DFT results

wurtzite boron phosphide(101̄0) surface was studied in DFT (r2SCAN), where its ionization potential equals 5.05 eV.